DFT results

At the Boltzmann equation in r2SCAN+rVV10, with Ag's mass set to 6.9 level, AgAlTe2 (I-42d) (temperature: 300, mass of: Ag, mass: 6.9) shows a r2SCAN Boltzmann-transport lattice thermal conductivity κ_lat at 300 K, averaged over x, y and z, with the mass of one element artificially changed of 3.66 W m⁻¹ K⁻¹, a r2SCAN Boltzmann-transport lattice thermal conductivity κ_l along the best-conducting direction at 300 K after mass substitution on one element of 3.81 W m⁻¹ K⁻¹, a lowest directional κ_L at 300 K (r2SCAN, phonon BTE, mass of one element altered) of 3.36 W m⁻¹ K⁻¹, a ratio of κ_ph along the most conductive direction to that along the least conductive at 300 K with one element assigned a different mass (Boltzmann transport, r²SCAN meta-GGA) of 1.13, a mean phonon thermal conductivity of the isotopically pure crystal at 300 K from the Boltzmann transport equation in r2SCAN, with the mass of one element altered of 3.73 W m⁻¹ K⁻¹ and an average phonon linewidth-to-frequency ratio at 300 K from the r2SCAN Boltzmann transport equation with the mass of one element modified of 3.56 %.
According to Boltzmann equation in r2SCAN, with S's mass set to 79, AgBe2GaS4 (I-42m) (temperature: 300, mass of: S, mass: 79.0) has a r2SCAN Boltzmann-transport lattice thermal conductivity κ_lat at 300 K, averaged over x, y and z, with the mass of one element artificially changed of 6.79 W m⁻¹ K⁻¹, a r2SCAN Boltzmann-transport lattice thermal conductivity κ_l along the best-conducting direction at 300 K after mass substitution on one element of 7.18 W m⁻¹ K⁻¹, a lowest directional κ_L at 300 K (r2SCAN, phonon BTE, mass of one element altered) of 6.02 W m⁻¹ K⁻¹, a ratio of κ_ph along the most conductive direction to that along the least conductive at 300 K with one element assigned a different mass (Boltzmann transport, r²SCAN meta-GGA) of 1.19, a mean phonon thermal conductivity of the isotopically pure crystal at 300 K from the Boltzmann transport equation in r2SCAN, with the mass of one element altered of 6.87 W m⁻¹ K⁻¹ and an average phonon linewidth-to-frequency ratio at 300 K from the r2SCAN Boltzmann transport equation with the mass of one element modified of 1.13 %.
At the Boltzmann equation in r2SCAN, with Al's mass set to 69.7 level, half-Heusler LiAlSi (temperature: 300, mass of: Al, mass: 69.7) shows a r2SCAN Boltzmann-transport lattice thermal conductivity κ_lat at 300 K, averaged over x, y and z, with the mass of one element artificially changed of 17.73 W m⁻¹ K⁻¹, a r2SCAN Boltzmann-transport lattice thermal conductivity κ_l along the best-conducting direction at 300 K after mass substitution on one element of 17.73 W m⁻¹ K⁻¹, a lowest directional κ_L at 300 K (r2SCAN, phonon BTE, mass of one element altered) of 17.73 W m⁻¹ K⁻¹, a ratio of κ_ph along the most conductive direction to that along the least conductive at 300 K with one element assigned a different mass (Boltzmann transport, r²SCAN meta-GGA) of 1.00, a mean phonon thermal conductivity of the isotopically pure crystal at 300 K from the Boltzmann transport equation in r2SCAN, with the mass of one element altered of 17.80 W m⁻¹ K⁻¹ and an average phonon linewidth-to-frequency ratio at 300 K from the r2SCAN Boltzmann transport equation with the mass of one element modified of 1.31 %.
At the Boltzmann equation in r2SCAN, with Pb's mass set to 87.6 level, PbSb2O6 (P-31m) (temperature: 300, mass of: Pb, mass: 87.6) shows a r2SCAN Boltzmann-transport lattice thermal conductivity κ_lat at 300 K, averaged over x, y and z, with the mass of one element artificially changed of 7.41 W m⁻¹ K⁻¹, a r2SCAN Boltzmann-transport lattice thermal conductivity κ_l along the best-conducting direction at 300 K after mass substitution on one element of 9.27 W m⁻¹ K⁻¹, a lowest directional κ_L at 300 K (r2SCAN, phonon BTE, mass of one element altered) of 3.69 W m⁻¹ K⁻¹, a ratio of κ_ph along the most conductive direction to that along the least conductive at 300 K with one element assigned a different mass (Boltzmann transport, r²SCAN meta-GGA) of 2.52, a mean phonon thermal conductivity of the isotopically pure crystal at 300 K from the Boltzmann transport equation in r2SCAN, with the mass of one element altered of 7.44 W m⁻¹ K⁻¹ and an average phonon linewidth-to-frequency ratio at 300 K from the r2SCAN Boltzmann transport equation with the mass of one element modified of 1.21 %.
According to Boltzmann equation in r2SCAN, with Be's mass set to 112.4, chalcopyrite BeSnP2 (temperature: 300, mass of: Be, mass: 112.4) has a r2SCAN Boltzmann-transport lattice thermal conductivity κ_lat at 300 K, averaged over x, y and z, with the mass of one element artificially changed of 50.30 W m⁻¹ K⁻¹, a r2SCAN Boltzmann-transport lattice thermal conductivity κ_l along the best-conducting direction at 300 K after mass substitution on one element of 50.95 W m⁻¹ K⁻¹, a lowest directional κ_L at 300 K (r2SCAN, phonon BTE, mass of one element altered) of 49.00 W m⁻¹ K⁻¹, a ratio of κ_ph along the most conductive direction to that along the least conductive at 300 K with one element assigned a different mass (Boltzmann transport, r²SCAN meta-GGA) of 1.04, a mean phonon thermal conductivity of the isotopically pure crystal at 300 K from the Boltzmann transport equation in r2SCAN, with the mass of one element altered of 59.36 W m⁻¹ K⁻¹ and an average phonon linewidth-to-frequency ratio at 300 K from the r2SCAN Boltzmann transport equation with the mass of one element modified of 0.25 %.
At the Boltzmann equation in r2SCAN, with Zn's mass set to 24.3 level, Mg2ZnO3 (Immm) (temperature: 300, mass of: Zn, mass: 24.3) shows a r2SCAN Boltzmann-transport lattice thermal conductivity κ_lat at 300 K, averaged over x, y and z, with the mass of one element artificially changed of 29.51 W m⁻¹ K⁻¹, a r2SCAN Boltzmann-transport lattice thermal conductivity κ_l along the best-conducting direction at 300 K after mass substitution on one element of 32.34 W m⁻¹ K⁻¹, a lowest directional κ_L at 300 K (r2SCAN, phonon BTE, mass of one element altered) of 27.25 W m⁻¹ K⁻¹, a ratio of κ_ph along the most conductive direction to that along the least conductive at 300 K with one element assigned a different mass (Boltzmann transport, r²SCAN meta-GGA) of 1.19, a mean phonon thermal conductivity of the isotopically pure crystal at 300 K from the Boltzmann transport equation in r2SCAN, with the mass of one element altered of 30.88 W m⁻¹ K⁻¹ and an average phonon linewidth-to-frequency ratio at 300 K from the r2SCAN Boltzmann transport equation with the mass of one element modified of 1.25 %.
At the Boltzmann equation in r2SCAN+rVV10, with S's mass set to 79 level, Ga2GeS (I-42d) (temperature: 300, mass of: S, mass: 79.0) shows a r2SCAN Boltzmann-transport lattice thermal conductivity κ_lat at 300 K, averaged over x, y and z, with the mass of one element artificially changed of 10.50 W m⁻¹ K⁻¹, a r2SCAN Boltzmann-transport lattice thermal conductivity κ_l along the best-conducting direction at 300 K after mass substitution on one element of 10.68 W m⁻¹ K⁻¹, a lowest directional κ_L at 300 K (r2SCAN, phonon BTE, mass of one element altered) of 10.14 W m⁻¹ K⁻¹, a ratio of κ_ph along the most conductive direction to that along the least conductive at 300 K with one element assigned a different mass (Boltzmann transport, r²SCAN meta-GGA) of 1.05, a mean phonon thermal conductivity of the isotopically pure crystal at 300 K from the Boltzmann transport equation in r2SCAN, with the mass of one element altered of 10.69 W m⁻¹ K⁻¹ and an average phonon linewidth-to-frequency ratio at 300 K from the r2SCAN Boltzmann transport equation with the mass of one element modified of 1.26 %.
According to Boltzmann equation in r2SCAN, with In's mass set to 45, Sc3InS6 (R3) (temperature: 300, mass of: In, mass: 45.0) has a r2SCAN Boltzmann-transport lattice thermal conductivity κ_lat at 300 K, averaged over x, y and z, with the mass of one element artificially changed of 4.22 W m⁻¹ K⁻¹, a r2SCAN Boltzmann-transport lattice thermal conductivity κ_l along the best-conducting direction at 300 K after mass substitution on one element of 4.88 W m⁻¹ K⁻¹, a lowest directional κ_L at 300 K (r2SCAN, phonon BTE, mass of one element altered) of 3.89 W m⁻¹ K⁻¹, a ratio of κ_ph along the most conductive direction to that along the least conductive at 300 K with one element assigned a different mass (Boltzmann transport, r²SCAN meta-GGA) of 1.26, a mean phonon thermal conductivity of the isotopically pure crystal at 300 K from the Boltzmann transport equation in r2SCAN, with the mass of one element altered of 4.23 W m⁻¹ K⁻¹ and an average phonon linewidth-to-frequency ratio at 300 K from the r2SCAN Boltzmann transport equation with the mass of one element modified of 2.12 %.
At the Boltzmann equation in r2SCAN, with Na's mass set to 6.9 level, NaTa3O8 (P21/c) (temperature: 300, mass of: Na, mass: 6.9) shows a r2SCAN Boltzmann-transport lattice thermal conductivity κ_lat at 300 K, averaged over x, y and z, with the mass of one element artificially changed of 3.92 W m⁻¹ K⁻¹, a r2SCAN Boltzmann-transport lattice thermal conductivity κ_l along the best-conducting direction at 300 K after mass substitution on one element of 5.40 W m⁻¹ K⁻¹, a lowest directional κ_L at 300 K (r2SCAN, phonon BTE, mass of one element altered) of 2.82 W m⁻¹ K⁻¹, a ratio of κ_ph along the most conductive direction to that along the least conductive at 300 K with one element assigned a different mass (Boltzmann transport, r²SCAN meta-GGA) of 1.92, a mean phonon thermal conductivity of the isotopically pure crystal at 300 K from the Boltzmann transport equation in r2SCAN, with the mass of one element altered of 3.93 W m⁻¹ K⁻¹ and an average phonon linewidth-to-frequency ratio at 300 K from the r2SCAN Boltzmann transport equation with the mass of one element modified of 1.91 %.
According to Boltzmann equation in r2SCAN, with Mg's mass set to 65.4, SrMg2Sb2 (P-3m1) (temperature: 300, mass of: Mg, mass: 65.4) has a r2SCAN Boltzmann-transport lattice thermal conductivity κ_lat at 300 K, averaged over x, y and z, with the mass of one element artificially changed of 4.27 W m⁻¹ K⁻¹, a r2SCAN Boltzmann-transport lattice thermal conductivity κ_l along the best-conducting direction at 300 K after mass substitution on one element of 4.51 W m⁻¹ K⁻¹, a lowest directional κ_L at 300 K (r2SCAN, phonon BTE, mass of one element altered) of 3.78 W m⁻¹ K⁻¹, a ratio of κ_ph along the most conductive direction to that along the least conductive at 300 K with one element assigned a different mass (Boltzmann transport, r²SCAN meta-GGA) of 1.19, a mean phonon thermal conductivity of the isotopically pure crystal at 300 K from the Boltzmann transport equation in r2SCAN, with the mass of one element altered of 4.34 W m⁻¹ K⁻¹ and an average phonon linewidth-to-frequency ratio at 300 K from the r2SCAN Boltzmann transport equation with the mass of one element modified of 0.95 %.
According to Boltzmann equation in r2SCAN, with S's mass set to 5.8, chalcopyrite CuAlS2 (I-42d) (temperature: 300, mass of: S, mass: 5.8) has a r2SCAN Boltzmann-transport lattice thermal conductivity κ_lat at 300 K, averaged over x, y and z, with the mass of one element artificially changed of 10.90 W m⁻¹ K⁻¹, a r2SCAN Boltzmann-transport lattice thermal conductivity κ_l along the best-conducting direction at 300 K after mass substitution on one element of 11.30 W m⁻¹ K⁻¹, a lowest directional κ_L at 300 K (r2SCAN, phonon BTE, mass of one element altered) of 10.70 W m⁻¹ K⁻¹, a ratio of κ_ph along the most conductive direction to that along the least conductive at 300 K with one element assigned a different mass (Boltzmann transport, r²SCAN meta-GGA) of 1.06, a mean phonon thermal conductivity of the isotopically pure crystal at 300 K from the Boltzmann transport equation in r2SCAN, with the mass of one element altered of 11.00 W m⁻¹ K⁻¹ and an average phonon linewidth-to-frequency ratio at 300 K from the r2SCAN Boltzmann transport equation with the mass of one element modified of 1.29 %.
At the Boltzmann equation in r2SCAN, with Te's mass set to 45 level, Sc2TeO6 (P321) (temperature: 300, mass of: Te, mass: 45.0) shows a r2SCAN Boltzmann-transport lattice thermal conductivity κ_lat at 300 K, averaged over x, y and z, with the mass of one element artificially changed of 7.54 W m⁻¹ K⁻¹, a r2SCAN Boltzmann-transport lattice thermal conductivity κ_l along the best-conducting direction at 300 K after mass substitution on one element of 8.01 W m⁻¹ K⁻¹, a lowest directional κ_L at 300 K (r2SCAN, phonon BTE, mass of one element altered) of 7.30 W m⁻¹ K⁻¹, a ratio of κ_ph along the most conductive direction to that along the least conductive at 300 K with one element assigned a different mass (Boltzmann transport, r²SCAN meta-GGA) of 1.10, a mean phonon thermal conductivity of the isotopically pure crystal at 300 K from the Boltzmann transport equation in r2SCAN, with the mass of one element altered of 7.57 W m⁻¹ K⁻¹ and an average phonon linewidth-to-frequency ratio at 300 K from the r2SCAN Boltzmann transport equation with the mass of one element modified of 1.30 %.
According to Boltzmann equation in r2SCAN, with Sc's mass set to 114.8, Sc2(CN2)3 (R-3c) (temperature: 300, mass of: Sc, mass: 114.8) has a r2SCAN Boltzmann-transport lattice thermal conductivity κ_lat at 300 K, averaged over x, y and z, with the mass of one element artificially changed of 4.45 W m⁻¹ K⁻¹, a r2SCAN Boltzmann-transport lattice thermal conductivity κ_l along the best-conducting direction at 300 K after mass substitution on one element of 5.99 W m⁻¹ K⁻¹, a lowest directional κ_L at 300 K (r2SCAN, phonon BTE, mass of one element altered) of 3.69 W m⁻¹ K⁻¹, a ratio of κ_ph along the most conductive direction to that along the least conductive at 300 K with one element assigned a different mass (Boltzmann transport, r²SCAN meta-GGA) of 1.62, a mean phonon thermal conductivity of the isotopically pure crystal at 300 K from the Boltzmann transport equation in r2SCAN, with the mass of one element altered of 4.45 W m⁻¹ K⁻¹ and an average phonon linewidth-to-frequency ratio at 300 K from the r2SCAN Boltzmann transport equation with the mass of one element modified of 2.35 %.
According to Boltzmann equation in r2SCAN, with Hg's mass set to 24.3, ordered Mg0.5Hg0.5SiP2 (I-4) (temperature: 300, mass of: Hg, mass: 24.3) has a r2SCAN Boltzmann-transport lattice thermal conductivity κ_lat at 300 K, averaged over x, y and z, with the mass of one element artificially changed of 16.52 W m⁻¹ K⁻¹, a r2SCAN Boltzmann-transport lattice thermal conductivity κ_l along the best-conducting direction at 300 K after mass substitution on one element of 17.01 W m⁻¹ K⁻¹, a lowest directional κ_L at 300 K (r2SCAN, phonon BTE, mass of one element altered) of 16.27 W m⁻¹ K⁻¹, a ratio of κ_ph along the most conductive direction to that along the least conductive at 300 K with one element assigned a different mass (Boltzmann transport, r²SCAN meta-GGA) of 1.05, a mean phonon thermal conductivity of the isotopically pure crystal at 300 K from the Boltzmann transport equation in r2SCAN, with the mass of one element altered of 16.65 W m⁻¹ K⁻¹ and an average phonon linewidth-to-frequency ratio at 300 K from the r2SCAN Boltzmann transport equation with the mass of one element modified of 0.87 %.
At the Boltzmann equation in r2SCAN, with Sn's mass set to 70 level, CuGaSnS4 (I-4) (temperature: 300, mass of: Sn, mass: 70.0) shows a r2SCAN Boltzmann-transport lattice thermal conductivity κ_lat at 300 K, averaged over x, y and z, with the mass of one element artificially changed of 9.63 W m⁻¹ K⁻¹, a r2SCAN Boltzmann-transport lattice thermal conductivity κ_l along the best-conducting direction at 300 K after mass substitution on one element of 11.58 W m⁻¹ K⁻¹, a lowest directional κ_L at 300 K (r2SCAN, phonon BTE, mass of one element altered) of 8.65 W m⁻¹ K⁻¹, a ratio of κ_ph along the most conductive direction to that along the least conductive at 300 K with one element assigned a different mass (Boltzmann transport, r²SCAN meta-GGA) of 1.34, a mean phonon thermal conductivity of the isotopically pure crystal at 300 K from the Boltzmann transport equation in r2SCAN, with the mass of one element altered of 9.77 W m⁻¹ K⁻¹ and an average phonon linewidth-to-frequency ratio at 300 K from the r2SCAN Boltzmann transport equation with the mass of one element modified of 1.70 %.
According to Boltzmann equation in r2SCAN, with Hg's mass set to 89, CuHg2InSe4 (I-42m) (temperature: 300, mass of: Hg, mass: 89.0) (remark: without scattering by electrons) has a r2SCAN Boltzmann-transport lattice thermal conductivity κ_lat at 300 K, averaged over x, y and z, with the mass of one element artificially changed of 1.66 W m⁻¹ K⁻¹, a r2SCAN Boltzmann-transport lattice thermal conductivity κ_l along the best-conducting direction at 300 K after mass substitution on one element of 1.73 W m⁻¹ K⁻¹, a lowest directional κ_L at 300 K (r2SCAN, phonon BTE, mass of one element altered) of 1.50 W m⁻¹ K⁻¹, a ratio of κ_ph along the most conductive direction to that along the least conductive at 300 K with one element assigned a different mass (Boltzmann transport, r²SCAN meta-GGA) of 1.15, a mean phonon thermal conductivity of the isotopically pure crystal at 300 K from the Boltzmann transport equation in r2SCAN, with the mass of one element altered of 1.66 W m⁻¹ K⁻¹ and a lattice thermal conductivity along the a axis at 300 K from the Boltzmann transport equation in r2SCAN with the atomic mass of one element changed of 1.73 W m⁻¹ K⁻¹.
According to Boltzmann equation in r2SCAN+rVV10, with Zn's mass set to 200.6, ordered Cd0.8Zn0.2Te (R3m) (temperature: 300, mass of: Zn, mass: 200.6) has a r2SCAN Boltzmann-transport lattice thermal conductivity κ_lat at 300 K, averaged over x, y and z, with the mass of one element artificially changed of 3.38 W m⁻¹ K⁻¹, a r2SCAN Boltzmann-transport lattice thermal conductivity κ_l along the best-conducting direction at 300 K after mass substitution on one element of 3.45 W m⁻¹ K⁻¹, a lowest directional κ_L at 300 K (r2SCAN, phonon BTE, mass of one element altered) of 3.23 W m⁻¹ K⁻¹, a ratio of κ_ph along the most conductive direction to that along the least conductive at 300 K with one element assigned a different mass (Boltzmann transport, r²SCAN meta-GGA) of 1.07, a mean phonon thermal conductivity of the isotopically pure crystal at 300 K from the Boltzmann transport equation in r2SCAN, with the mass of one element altered of 3.43 W m⁻¹ K⁻¹ and an average phonon linewidth-to-frequency ratio at 300 K from the r2SCAN Boltzmann transport equation with the mass of one element modified of 2.71 %.
According to Boltzmann equation in r2SCAN, with S's mass set to 71, rock-salt MgS (Fm-3m) (temperature: 300, mass of: S, mass: 71.0) has a r2SCAN Boltzmann-transport lattice thermal conductivity κ_lat at 300 K, averaged over x, y and z, with the mass of one element artificially changed of 16.48 W m⁻¹ K⁻¹, a r2SCAN Boltzmann-transport lattice thermal conductivity κ_l along the best-conducting direction at 300 K after mass substitution on one element of 16.48 W m⁻¹ K⁻¹, a lowest directional κ_L at 300 K (r2SCAN, phonon BTE, mass of one element altered) of 16.48 W m⁻¹ K⁻¹, a ratio of κ_ph along the most conductive direction to that along the least conductive at 300 K with one element assigned a different mass (Boltzmann transport, r²SCAN meta-GGA) of 1.00, a mean phonon thermal conductivity of the isotopically pure crystal at 300 K from the Boltzmann transport equation in r2SCAN, with the mass of one element altered of 16.93 W m⁻¹ K⁻¹ and an average phonon linewidth-to-frequency ratio at 300 K from the r2SCAN Boltzmann transport equation with the mass of one element modified of 2.22 %.
At the Boltzmann equation in r2SCAN, with S's mass set to 127.6 level, Cu2HgSiTe3S (Cm) (temperature: 300, mass of: S, mass: 127.6) shows a r2SCAN Boltzmann-transport lattice thermal conductivity κ_lat at 300 K, averaged over x, y and z, with the mass of one element artificially changed of 0.93 W m⁻¹ K⁻¹, a r2SCAN Boltzmann-transport lattice thermal conductivity κ_l along the best-conducting direction at 300 K after mass substitution on one element of 1.04 W m⁻¹ K⁻¹, a lowest directional κ_L at 300 K (r2SCAN, phonon BTE, mass of one element altered) of 0.75 W m⁻¹ K⁻¹, a ratio of κ_ph along the most conductive direction to that along the least conductive at 300 K with one element assigned a different mass (Boltzmann transport, r²SCAN meta-GGA) of 1.40, a mean phonon thermal conductivity of the isotopically pure crystal at 300 K from the Boltzmann transport equation in r2SCAN, with the mass of one element altered of 0.95 W m⁻¹ K⁻¹ and an average phonon linewidth-to-frequency ratio at 300 K from the r2SCAN Boltzmann transport equation with the mass of one element modified of 4.11 %.
According to Boltzmann equation in r2SCAN, with Zr's mass set to 178.5, SrZrP2 (R-3m) (temperature: 300, grain: 20, mass of: Zr, mass: 178.5) (remark: without scattering by electrons; metallic, and in good metals electrons carry most of the heat; the lattice part leaves out scattering by electrons, so may be too high) has a r2SCAN Boltzmann-transport lattice thermal conductivity κ_lat at 300 K, averaged over x, y and z, with the mass of one element artificially changed of 6.45 W m⁻¹ K⁻¹, a r2SCAN Boltzmann-transport lattice thermal conductivity κ_l along the best-conducting direction at 300 K after mass substitution on one element of 7.05 W m⁻¹ K⁻¹, a lowest directional κ_L at 300 K (r2SCAN, phonon BTE, mass of one element altered) of 5.25 W m⁻¹ K⁻¹, a ratio of κ_ph along the most conductive direction to that along the least conductive at 300 K with one element assigned a different mass (Boltzmann transport, r²SCAN meta-GGA) of 1.34, a mean phonon thermal conductivity of the isotopically pure crystal at 300 K from the Boltzmann transport equation in r2SCAN, with the mass of one element altered of 6.76 W m⁻¹ K⁻¹ and a lattice thermal conductivity along the a axis at 300 K from the Boltzmann transport equation in r2SCAN with the atomic mass of one element changed of 7.05 W m⁻¹ K⁻¹.
At the Boltzmann equation in r2SCAN, with In's mass set to 69.7 level, ordered In0.5Al0.5N (P3m1) (temperature: 300, mass of: In, mass: 69.7) shows a r2SCAN Boltzmann-transport lattice thermal conductivity κ_lat at 300 K, averaged over x, y and z, with the mass of one element artificially changed of 94.14 W m⁻¹ K⁻¹, a r2SCAN Boltzmann-transport lattice thermal conductivity κ_l along the best-conducting direction at 300 K after mass substitution on one element of 103.87 W m⁻¹ K⁻¹, a lowest directional κ_L at 300 K (r2SCAN, phonon BTE, mass of one element altered) of 74.68 W m⁻¹ K⁻¹, a ratio of κ_ph along the most conductive direction to that along the least conductive at 300 K with one element assigned a different mass (Boltzmann transport, r²SCAN meta-GGA) of 1.39, a mean phonon thermal conductivity of the isotopically pure crystal at 300 K from the Boltzmann transport equation in r2SCAN, with the mass of one element altered of 94.63 W m⁻¹ K⁻¹ and an average phonon linewidth-to-frequency ratio at 300 K from the r2SCAN Boltzmann transport equation with the mass of one element modified of 0.40 %.
According to Boltzmann equation in r2SCAN, with Cd's mass set to 38.1, Mg2CdO3 (P-3m1) (temperature: 300, mass of: Cd, mass: 38.1) has a r2SCAN Boltzmann-transport lattice thermal conductivity κ_lat at 300 K, averaged over x, y and z, with the mass of one element artificially changed of 16.46 W m⁻¹ K⁻¹, a r2SCAN Boltzmann-transport lattice thermal conductivity κ_l along the best-conducting direction at 300 K after mass substitution on one element of 16.68 W m⁻¹ K⁻¹, a lowest directional κ_L at 300 K (r2SCAN, phonon BTE, mass of one element altered) of 16.03 W m⁻¹ K⁻¹, a ratio of κ_ph along the most conductive direction to that along the least conductive at 300 K with one element assigned a different mass (Boltzmann transport, r²SCAN meta-GGA) of 1.04, a mean phonon thermal conductivity of the isotopically pure crystal at 300 K from the Boltzmann transport equation in r2SCAN, with the mass of one element altered of 17.12 W m⁻¹ K⁻¹ and an average phonon linewidth-to-frequency ratio at 300 K from the r2SCAN Boltzmann transport equation with the mass of one element modified of 1.42 %.
According to Boltzmann equation in r2SCAN, with In's mass set to 27, InAl2N3 (P63mc) (temperature: 300, mass of: In, mass: 27.0) has a r2SCAN Boltzmann-transport lattice thermal conductivity κ_lat at 300 K, averaged over x, y and z, with the mass of one element artificially changed of 111.69 W m⁻¹ K⁻¹, a r2SCAN Boltzmann-transport lattice thermal conductivity κ_l along the best-conducting direction at 300 K after mass substitution on one element of 129.68 W m⁻¹ K⁻¹, a lowest directional κ_L at 300 K (r2SCAN, phonon BTE, mass of one element altered) of 75.73 W m⁻¹ K⁻¹, a ratio of κ_ph along the most conductive direction to that along the least conductive at 300 K with one element assigned a different mass (Boltzmann transport, r²SCAN meta-GGA) of 1.71, a mean phonon thermal conductivity of the isotopically pure crystal at 300 K from the Boltzmann transport equation in r2SCAN, with the mass of one element altered of 111.89 W m⁻¹ K⁻¹ and an average phonon linewidth-to-frequency ratio at 300 K from the r2SCAN Boltzmann transport equation with the mass of one element modified of 0.30 %.
According to Boltzmann equation in r2SCAN, with Mg's mass set to 6, MgB4 (Pnma) (temperature: 300, mass of: Mg, mass: 6.0) has a r2SCAN Boltzmann-transport lattice thermal conductivity κ_lat at 300 K, averaged over x, y and z, with the mass of one element artificially changed of 29.33 W m⁻¹ K⁻¹, a r2SCAN Boltzmann-transport lattice thermal conductivity κ_l along the best-conducting direction at 300 K after mass substitution on one element of 37.00 W m⁻¹ K⁻¹, a lowest directional κ_L at 300 K (r2SCAN, phonon BTE, mass of one element altered) of 24.77 W m⁻¹ K⁻¹, a ratio of κ_ph along the most conductive direction to that along the least conductive at 300 K with one element assigned a different mass (Boltzmann transport, r²SCAN meta-GGA) of 1.49, a mean phonon thermal conductivity of the isotopically pure crystal at 300 K from the Boltzmann transport equation in r2SCAN, with the mass of one element altered of 30.79 W m⁻¹ K⁻¹ and an average phonon linewidth-to-frequency ratio at 300 K from the r2SCAN Boltzmann transport equation with the mass of one element modified of 0.98 %.
At the Boltzmann equation in r2SCAN+D4, with Sb's mass set to 74.9 level, AuSbSe (Pca21) (temperature: 300, mass of: Sb, mass: 74.9) shows a r2SCAN Boltzmann-transport lattice thermal conductivity κ_lat at 300 K, averaged over x, y and z, with the mass of one element artificially changed of 3.66 W m⁻¹ K⁻¹, a r2SCAN Boltzmann-transport lattice thermal conductivity κ_l along the best-conducting direction at 300 K after mass substitution on one element of 5.49 W m⁻¹ K⁻¹, a lowest directional κ_L at 300 K (r2SCAN, phonon BTE, mass of one element altered) of 0.65 W m⁻¹ K⁻¹, a ratio of κ_ph along the most conductive direction to that along the least conductive at 300 K with one element assigned a different mass (Boltzmann transport, r²SCAN meta-GGA) of 8.48, a mean phonon thermal conductivity of the isotopically pure crystal at 300 K from the Boltzmann transport equation in r2SCAN, with the mass of one element altered of 3.70 W m⁻¹ K⁻¹ and an average phonon linewidth-to-frequency ratio at 300 K from the r2SCAN Boltzmann transport equation with the mass of one element modified of 1.10 %.
At the Boltzmann equation in r2SCAN+rVV10, with As's mass set to 121.8 level, ZnAlAsTe (R3m) (temperature: 300, mass of: As, mass: 121.8) shows a r2SCAN Boltzmann-transport lattice thermal conductivity κ_lat at 300 K, averaged over x, y and z, with the mass of one element artificially changed of 23.24 W m⁻¹ K⁻¹, a r2SCAN Boltzmann-transport lattice thermal conductivity κ_l along the best-conducting direction at 300 K after mass substitution on one element of 25.06 W m⁻¹ K⁻¹, a lowest directional κ_L at 300 K (r2SCAN, phonon BTE, mass of one element altered) of 19.59 W m⁻¹ K⁻¹, a ratio of κ_ph along the most conductive direction to that along the least conductive at 300 K with one element assigned a different mass (Boltzmann transport, r²SCAN meta-GGA) of 1.28, a mean phonon thermal conductivity of the isotopically pure crystal at 300 K from the Boltzmann transport equation in r2SCAN, with the mass of one element altered of 24.12 W m⁻¹ K⁻¹ and an average phonon linewidth-to-frequency ratio at 300 K from the r2SCAN Boltzmann transport equation with the mass of one element modified of 0.53 %.
According to Boltzmann equation in r2SCAN+rVV10, with Rb's mass set to 132.9, Rb2SnAs2 (Ibam) (temperature: 300, mass of: Rb, mass: 132.9) has a r2SCAN Boltzmann-transport lattice thermal conductivity κ_lat at 300 K, averaged over x, y and z, with the mass of one element artificially changed of 0.79 W m⁻¹ K⁻¹, a r2SCAN Boltzmann-transport lattice thermal conductivity κ_l along the best-conducting direction at 300 K after mass substitution on one element of 1.34 W m⁻¹ K⁻¹, a lowest directional κ_L at 300 K (r2SCAN, phonon BTE, mass of one element altered) of 0.46 W m⁻¹ K⁻¹, a ratio of κ_ph along the most conductive direction to that along the least conductive at 300 K with one element assigned a different mass (Boltzmann transport, r²SCAN meta-GGA) of 2.95, a mean phonon thermal conductivity of the isotopically pure crystal at 300 K from the Boltzmann transport equation in r2SCAN, with the mass of one element altered of 0.80 W m⁻¹ K⁻¹ and an average phonon linewidth-to-frequency ratio at 300 K from the r2SCAN Boltzmann transport equation with the mass of one element modified of 4.04 %.
According to Boltzmann equation in r2SCAN, with Mg's mass set to 9, MgBeTe2 (I-42d) (temperature: 300, mass of: Mg, mass: 9.0) has a r2SCAN Boltzmann-transport lattice thermal conductivity κ_lat at 300 K, averaged over x, y and z, with the mass of one element artificially changed of 16.43 W m⁻¹ K⁻¹, a r2SCAN Boltzmann-transport lattice thermal conductivity κ_l along the best-conducting direction at 300 K after mass substitution on one element of 16.77 W m⁻¹ K⁻¹, a lowest directional κ_L at 300 K (r2SCAN, phonon BTE, mass of one element altered) of 15.74 W m⁻¹ K⁻¹, a ratio of κ_ph along the most conductive direction to that along the least conductive at 300 K with one element assigned a different mass (Boltzmann transport, r²SCAN meta-GGA) of 1.07, a mean phonon thermal conductivity of the isotopically pure crystal at 300 K from the Boltzmann transport equation in r2SCAN, with the mass of one element altered of 18.03 W m⁻¹ K⁻¹ and an average phonon linewidth-to-frequency ratio at 300 K from the r2SCAN Boltzmann transport equation with the mass of one element modified of 0.68 %.
At the Boltzmann equation in r2SCAN, with Cs's mass set to 23 level, CsPd2O3 (R-3m) (temperature: 300, grain: 20, mass of: Cs, mass: 23.0) shows a r2SCAN Boltzmann-transport lattice thermal conductivity κ_lat at 300 K, averaged over x, y and z, with the mass of one element artificially changed of 11.62 W m⁻¹ K⁻¹, a r2SCAN Boltzmann-transport lattice thermal conductivity κ_l along the best-conducting direction at 300 K after mass substitution on one element of 15.85 W m⁻¹ K⁻¹, a lowest directional κ_L at 300 K (r2SCAN, phonon BTE, mass of one element altered) of 3.16 W m⁻¹ K⁻¹, a ratio of κ_ph along the most conductive direction to that along the least conductive at 300 K with one element assigned a different mass (Boltzmann transport, r²SCAN meta-GGA) of 5.02, a mean phonon thermal conductivity of the isotopically pure crystal at 300 K from the Boltzmann transport equation in r2SCAN, with the mass of one element altered of 12.27 W m⁻¹ K⁻¹ and an average phonon linewidth-to-frequency ratio at 300 K from the r2SCAN Boltzmann transport equation with the mass of one element modified of 1.08 %.
According to Boltzmann equation in r2SCAN, with Bi's mass set to 108.2, BiBO3 (P21/c) (temperature: 300, mass of: Bi, mass: 108.2) has a r2SCAN Boltzmann-transport lattice thermal conductivity κ_lat at 300 K, averaged over x, y and z, with the mass of one element artificially changed of 2.18 W m⁻¹ K⁻¹, a r2SCAN Boltzmann-transport lattice thermal conductivity κ_l along the best-conducting direction at 300 K after mass substitution on one element of 2.58 W m⁻¹ K⁻¹, a lowest directional κ_L at 300 K (r2SCAN, phonon BTE, mass of one element altered) of 1.70 W m⁻¹ K⁻¹, a ratio of κ_ph along the most conductive direction to that along the least conductive at 300 K with one element assigned a different mass (Boltzmann transport, r²SCAN meta-GGA) of 1.52, a mean phonon thermal conductivity of the isotopically pure crystal at 300 K from the Boltzmann transport equation in r2SCAN, with the mass of one element altered of 2.19 W m⁻¹ K⁻¹ and an average phonon linewidth-to-frequency ratio at 300 K from the r2SCAN Boltzmann transport equation with the mass of one element modified of 3.40 %.
According to Boltzmann equation in r2SCAN, with Hf's mass set to 47.9, Hf3SnO8 (P2) (temperature: 300, grain: 20, mass of: Hf, mass: 47.9) has a r2SCAN Boltzmann-transport lattice thermal conductivity κ_lat at 300 K, averaged over x, y and z, with the mass of one element artificially changed of 12.17 W m⁻¹ K⁻¹, a r2SCAN Boltzmann-transport lattice thermal conductivity κ_l along the best-conducting direction at 300 K after mass substitution on one element of 13.45 W m⁻¹ K⁻¹, a lowest directional κ_L at 300 K (r2SCAN, phonon BTE, mass of one element altered) of 9.87 W m⁻¹ K⁻¹, a ratio of κ_ph along the most conductive direction to that along the least conductive at 300 K with one element assigned a different mass (Boltzmann transport, r²SCAN meta-GGA) of 1.36, a mean phonon thermal conductivity of the isotopically pure crystal at 300 K from the Boltzmann transport equation in r2SCAN, with the mass of one element altered of 12.29 W m⁻¹ K⁻¹ and an average phonon linewidth-to-frequency ratio at 300 K from the r2SCAN Boltzmann transport equation with the mass of one element modified of 1.21 %.
At the Boltzmann equation in r2SCAN+rVV10, with In's mass set to 7 level, chalcopyrite LiInTe2 (temperature: 300, mass of: In, mass: 7.0) shows a r2SCAN Boltzmann-transport lattice thermal conductivity κ_lat at 300 K, averaged over x, y and z, with the mass of one element artificially changed of 5.40 W m⁻¹ K⁻¹, a r2SCAN Boltzmann-transport lattice thermal conductivity κ_l along the best-conducting direction at 300 K after mass substitution on one element of 6.43 W m⁻¹ K⁻¹, a lowest directional κ_L at 300 K (r2SCAN, phonon BTE, mass of one element altered) of 4.88 W m⁻¹ K⁻¹, a ratio of κ_ph along the most conductive direction to that along the least conductive at 300 K with one element assigned a different mass (Boltzmann transport, r²SCAN meta-GGA) of 1.32, a mean phonon thermal conductivity of the isotopically pure crystal at 300 K from the Boltzmann transport equation in r2SCAN, with the mass of one element altered of 5.56 W m⁻¹ K⁻¹ and an average phonon linewidth-to-frequency ratio at 300 K from the r2SCAN Boltzmann transport equation with the mass of one element modified of 1.65 %.